DFT results

At the PBEsol level, Ba2KRbSb2 (P-6m2) shows an enthalpy of formation of -0.82 eV/atom.

At the HSE06 level, InSbSe4 (C2/m) (remark: doubtful: it includes the strain energy of another functional's geometry) shows an enthalpy of formation of -0.17 eV/atom.

According to r²SCAN, PtLi2Sr (Cmcm) has an enthalpy of formation of -0.50 eV/atom.

At the rev-vdW-DF2 level, RhNiTlCl6 (P-31m) shows an enthalpy of formation of -0.79 eV/atom.

According to rev-vdW-DF2, Mo2Se (P-3m1) has an enthalpy of formation of 0.19 eV/atom.

At the optB86b-vdW level, IrFe5 (Amm2) (remark: doubtful: it includes the strain energy of another functional's geometry) shows an enthalpy of formation of 0.00 eV/atom.

According to r²SCAN, PbCr5 (Cmmm) has an enthalpy of formation of 0.69 eV/atom.

At the PBEsol level, MoCr4Ti2Ta (Pmmm) shows an enthalpy of formation of 0.10 eV/atom.

At the MS2 level, HfSc2O (P63/mmc) (remark: doubtful: it includes the strain energy of another functional's geometry) shows an enthalpy of formation of -1.55 eV/atom.

At the PET-OMAD-S (machine-learned potential) level, Ca2PN3 (Cmce) shows an enthalpy of formation of -1.28 eV/atom.

According to HSE06, Zn2HgMgTe4 (R3m) has an enthalpy of formation of -0.62 eV/atom.

At the MACE-MPA-0 (machine-learned potential) level, Ni4CoRu2 (Imm2) shows an enthalpy of formation of 0.12 eV/atom.

At the r²SCAN level, ZnAu5Na (I-4m2) shows an enthalpy of formation of -0.25 eV/atom.

According to N12, Al2In3Sb2As3 (Imm2) has an enthalpy of formation of -0.11 eV/atom.

At the LAK level, Rb2PbS2 (Ibam) (remark: doubtful: it includes the strain energy of another functional's geometry) shows an enthalpy of formation of -1.06 eV/atom.

At the r2SCAN+SOC level, Sn4AuP2 (C2/m) (remark: doubtful: it includes the strain energy of another functional's geometry) shows an enthalpy of formation of -0.01 eV/atom.

At the PBEsol level, CuRh5Os2 (I4/mmm) shows an enthalpy of formation of 0.18 eV/atom.

At the r²SCAN level, Ge6Se5Te (C2/m) shows an enthalpy of formation of -0.12 eV/atom.

According to MACE-MPA-0 (machine-learned potential), Ni5Si (P-62m) has an enthalpy of formation of -0.26 eV/atom.

According to MACE-MPA-0 (machine-learned potential), Pb2Au5Ca (Immm) has an enthalpy of formation of -0.26 eV/atom.

According to r²SCAN, Sn2PbCaTe4 (Imma) (Imma order with 46% unlike pairs) has an enthalpy of formation of -0.71 eV/atom.

At the LDA level, Pt3V4Ti (Cmmm) (remark: doubtful: it includes the strain energy of another functional's geometry) shows an enthalpy of formation of -0.44 eV/atom.

At the r²SCAN level, NiVSb (P63/mmc) (remark: doubtful) shows an enthalpy of formation of -0.13 eV/atom.

At the r²SCAN level, NiCoRu2Sr4Si4 (Aem2) shows an enthalpy of formation of -0.55 eV/atom.

At the r²SCAN level, Au2AgCu2In (P-6m2) shows an enthalpy of formation of -0.01 eV/atom.

According to r²SCAN, Ga2Mn2Y (P4/nmm) (remark: doubtful: it includes the strain energy of another functional's geometry) has an enthalpy of formation of -0.33 eV/atom.

According to LAK, Ga2Co2Ca (I4/mmm) (remark: doubtful: it includes the strain energy of another functional's geometry) has an enthalpy of formation of -0.04 eV/atom.

According to MS2, AgIn2AsSe2 (I-4m2) has an enthalpy of formation of -0.31 eV/atom.

According to RPA@PBEsol, θ-manganese mononitride (I4/mmm) (remark: doubtful: it includes the strain energy of another functional's geometry) has an enthalpy of formation of -0.27 eV/atom.

According to HSE06, AuNi3Se (Pm-3m) (remark: doubtful: it includes the strain energy of another functional's geometry) has an enthalpy of formation of 0.25 eV/atom.

According to PBEsol, In2Pd4Mg3 (P-3m1) has an enthalpy of formation of -0.61 eV/atom.

At the vdW-DF-cx level, PtNb (R-3m) (remark: doubtful: it includes the strain energy of another functional's geometry) shows an enthalpy of formation of -0.36 eV/atom.